Computed values

compound & symmetry & method & result \\
\hline
CoS2 & Pa-3 & r2SCAN meta-GGA & √⟨u²⟩ per Cartesian component for Co at 0 K 0.039 Å; √⟨u²⟩ per Cartesian component for S at 0 K 0.045 Å \\
hexagonal Zr$_{3}$Ti$_{2}$Ga$_{3}$ & P6$_{3}$/mcm, hexagonal & r2SCAN meta-GGA & √⟨u²⟩ per Cartesian component for Zr at 0 K 0.037 Å; √⟨u²⟩ per Cartesian component for Ti at 0 K 0.044 Å; √⟨u²⟩ per Cartesian component for Ga at 0 K 0.041 Å \\
monoclinic Ag$_{2}$MnSb$_{2}$S$_{6}$ & C2/m, monoclinic & r2SCAN meta-GGA & √⟨u²⟩ per Cartesian component for Ag at 0 K 0.048 Å; √⟨u²⟩ per Cartesian component for Mn at 0 K 0.052 Å; √⟨u²⟩ per Cartesian component for Sb at 0 K 0.039 Å; √⟨u²⟩ per Cartesian component for S at 0 K 0.058 Å \\
MgGaRhO4 & P4122 & r2SCAN meta-GGA & √⟨u²⟩ per Cartesian component for Mg at 0 K 0.049 Å; √⟨u²⟩ per Cartesian component for Ga at 0 K 0.035 Å; √⟨u²⟩ per Cartesian component for Rh at 0 K 0.029 Å; √⟨u²⟩ per Cartesian component for O at 0 K 0.050 Å \\
MgTiNi2Bi2 & I-42d & r2SCAN meta-GGA & √⟨u²⟩ per Cartesian component for Mg at 0 K 0.058 Å; √⟨u²⟩ per Cartesian component for Ti at 0 K 0.043 Å; √⟨u²⟩ per Cartesian component for Ni at 0 K 0.042 Å; √⟨u²⟩ per Cartesian component for Bi at 0 K 0.030 Å \\
HfBe5 & P6/mmm & r2SCAN meta-GGA & √⟨u²⟩ per Cartesian component for Hf at 0 K 0.029 Å; √⟨u²⟩ per Cartesian component for Be at 0 K 0.063 Å \\
δ-SrSiO$_{3}$ & - & r2SCAN meta-GGA & √⟨u²⟩ per Cartesian component for Sr at 0 K 0.041 Å; √⟨u²⟩ per Cartesian component for Si at 0 K 0.043 Å; √⟨u²⟩ per Cartesian component for O at 0 K 0.058 Å \\
rock salt SrSe & - & r2SCAN+rVV10 & √⟨u²⟩ per Cartesian component for Sr at 0 K 0.043 Å; √⟨u²⟩ per Cartesian component for Se at 0 K 0.044 Å \\
monoclinic La$_{2}$O$_{2}$(SO$_{4}$) & C2/c, monoclinic & r2SCAN meta-GGA & √⟨u²⟩ per Cartesian component for La at 0 K 0.033 Å; √⟨u²⟩ per Cartesian component for S at 0 K 0.042 Å; √⟨u²⟩ per Cartesian component for O at 0 K 0.061 Å \\
hexagonal LaNiP & P6$_{3}$/mmc, hexagonal & r2SCAN meta-GGA & √⟨u²⟩ per Cartesian component for La at 0 K 0.035 Å; √⟨u²⟩ per Cartesian component for Ni at 0 K 0.045 Å; √⟨u²⟩ per Cartesian component for P at 0 K 0.049 Å \\
rhombohedral CuAlP$_{2}$Se$_{6}$ & R3, rhombohedral & r2SCAN+rVV10 & √⟨u²⟩ per Cartesian component for Cu at 0 K 0.059 Å; √⟨u²⟩ per Cartesian component for Al at 0 K 0.056 Å; √⟨u²⟩ per Cartesian component for P at 0 K 0.047 Å; √⟨u²⟩ per Cartesian component for Se at 0 K 0.045 Å \\
MoSi2-type Ti$_{2}$Zn & - & r2SCAN meta-GGA & √⟨u²⟩ per Cartesian component for Ti at 0 K 0.044 Å; √⟨u²⟩ per Cartesian component for Zn at 0 K 0.046 Å \\
α-PtO$_{2}$ & P$\bar{3}$m1, trigonal & r2SCAN+rVV10 & √⟨u²⟩ per Cartesian component for Pt at 0 K 0.026 Å; √⟨u²⟩ per Cartesian component for O at 0 K 0.048 Å \\
monoclinic InNbO$_{4}$ & P2/c, monoclinic & r2SCAN meta-GGA & √⟨u²⟩ per Cartesian component for In at 0 K 0.033 Å; √⟨u²⟩ per Cartesian component for Nb at 0 K 0.032 Å; √⟨u²⟩ per Cartesian component for O at 0 K 0.055 Å \\
YGe & Pnma & r2SCAN meta-GGA & √⟨u²⟩ per Cartesian component for Y at 0 K 0.038 Å; √⟨u²⟩ per Cartesian component for Ge at 0 K 0.041 Å \\
rhombohedral Ca$_{3}$SeO$_{6}$ & R$\bar{3}$, rhombohedral & r2SCAN meta-GGA & √⟨u²⟩ per Cartesian component for Ca at 0 K 0.045 Å; √⟨u²⟩ per Cartesian component for Se at 0 K 0.032 Å; √⟨u²⟩ per Cartesian component for O at 0 K 0.055 Å \\
hexagonal YPt$_{2}$B & P6$_{2}$22, hexagonal & r2SCAN meta-GGA & √⟨u²⟩ per Cartesian component for Y at 0 K 0.037 Å; √⟨u²⟩ per Cartesian component for Pt at 0 K 0.031 Å; √⟨u²⟩ per Cartesian component for B at 0 K 0.058 Å \\
tetragonal BeCdSn$_{2}$As$_{4}$ & I$\bar{4}$, tetragonal & r2SCAN+rVV10 & √⟨u²⟩ per Cartesian component for Be at 0 K 0.071 Å; √⟨u²⟩ per Cartesian component for Cd at 0 K 0.044 Å; √⟨u²⟩ per Cartesian component for Sn at 0 K 0.039 Å; √⟨u²⟩ per Cartesian component for As at 0 K 0.042 Å \\
AlTaO4 & P21/c & r2SCAN meta-GGA & √⟨u²⟩ per Cartesian component for Al at 0 K 0.045 Å; √⟨u²⟩ per Cartesian component for Ta at 0 K 0.028 Å; √⟨u²⟩ per Cartesian component for O at 0 K 0.051 Å \\
tetragonal BiCoSbO$_{6}$ & P4$_{2}$nm, tetragonal & r2SCAN+U & √⟨u²⟩ per Cartesian component for Bi at 0 K 0.026 Å; √⟨u²⟩ per Cartesian component for Co at 0 K 0.039 Å; √⟨u²⟩ per Cartesian component for Sb at 0 K 0.029 Å; √⟨u²⟩ per Cartesian component for O at 0 K 0.056 Å \\
SrPdIn2 & Cmcm & r2SCAN meta-GGA & √⟨u²⟩ per Cartesian component for Sr at 0 K 0.046 Å; √⟨u²⟩ per Cartesian component for Pd at 0 K 0.042 Å; √⟨u²⟩ per Cartesian component for In at 0 K 0.042 Å \\
B19 MoIr & Pmma, orthorhombic & r2SCAN meta-GGA & √⟨u²⟩ per Cartesian component for Mo at 0 K 0.031 Å; √⟨u²⟩ per Cartesian component for Ir at 0 K 0.026 Å \\
rhombohedral LiAsF$_{6}$ & R$\bar{3}$, rhombohedral & r2SCAN meta-GGA & √⟨u²⟩ per Cartesian component for Li at 0 K 0.094 Å; √⟨u²⟩ per Cartesian component for As at 0 K 0.039 Å; √⟨u²⟩ per Cartesian component for F at 0 K 0.065 Å \\
rhombohedral NaZnHSe & R$\bar{3}$m, rhombohedral & r2SCAN meta-GGA & √⟨u²⟩ per Cartesian component for Na at 0 K 0.077 Å; √⟨u²⟩ per Cartesian component for Zn at 0 K 0.050 Å; √⟨u²⟩ per Cartesian component for H at 0 K 0.150 Å; √⟨u²⟩ per Cartesian component for Se at 0 K 0.046 Å \\
PbAl(OH)2F3 & P-1 & r2SCAN+rVV10 & √⟨u²⟩ per Cartesian component for Pb at 0 K 0.036 Å; √⟨u²⟩ per Cartesian component for Al at 0 K 0.046 Å; √⟨u²⟩ per Cartesian component for O at 0 K 0.057 Å; √⟨u²⟩ per Cartesian component for H at 0 K 0.127 Å; √⟨u²⟩ per Cartesian component for F at 0 K 0.065 Å \\
Li16Nb2ON8 & R-3 & r2SCAN meta-GGA & √⟨u²⟩ per Cartesian component for Li at 0 K 0.082 Å; √⟨u²⟩ per Cartesian component for Nb at 0 K 0.032 Å; √⟨u²⟩ per Cartesian component for O at 0 K 0.057 Å; √⟨u²⟩ per Cartesian component for N at 0 K 0.057 Å \\
Ba2NiWO6 & Fm-3m & r2SCAN+U & √⟨u²⟩ per Cartesian component for Ba at 0 K 0.034 Å; √⟨u²⟩ per Cartesian component for Ni at 0 K 0.040 Å; √⟨u²⟩ per Cartesian component for W at 0 K 0.026 Å; √⟨u²⟩ per Cartesian component for O at 0 K 0.056 Å \\
tetragonal GdBi$_{2}$O$_{4}$Cl & P4/mmm, tetragonal & r2SCAN meta-GGA & √⟨u²⟩ per Cartesian component for Gd at 0 K 0.032 Å; √⟨u²⟩ per Cartesian component for Bi at 0 K 0.030 Å; √⟨u²⟩ per Cartesian component for O at 0 K 0.056 Å; √⟨u²⟩ per Cartesian component for Cl at 0 K 0.066 Å \\
PtGeSeS2 & C2/m & r2SCAN+rVV10 & √⟨u²⟩ per Cartesian component for Pt at 0 K 0.033 Å; √⟨u²⟩ per Cartesian component for Ge at 0 K 0.042 Å; √⟨u²⟩ per Cartesian component for Se at 0 K 0.041 Å; √⟨u²⟩ per Cartesian component for S at 0 K 0.052 Å \\
orthorhombic In$_{4}$Se$_{3}$ & Pnnm, orthorhombic & r2SCAN+rVV10 & √⟨u²⟩ per Cartesian component for In at 0 K 0.047 Å; √⟨u²⟩ per Cartesian component for Se at 0 K 0.047 Å \\
orthorhombic TbCrO$_{3}$ & - & r2SCAN+U & √⟨u²⟩ per Cartesian component for Tb at 0 K 0.030 Å; √⟨u²⟩ per Cartesian component for Cr at 0 K 0.034 Å; √⟨u²⟩ per Cartesian component for O at 0 K 0.052 Å \\
indium β-alumina (InAl$_{11}$O$_{17}$) & - & r2SCAN meta-GGA & √⟨u²⟩ per Cartesian component for In at 0 K 0.058 Å; √⟨u²⟩ per Cartesian component for Al at 0 K 0.042 Å; √⟨u²⟩ per Cartesian component for O at 0 K 0.051 Å \\